Computed values

[GGA-PBEsol] Ta self-diffusion along the Σ7 (321)[-111] symmetric tilt grain boundary in bcc Ta (remark: the same calculation in r2SCAN missed its lab check): formation energy of the Ta vacancy = 1.39 eV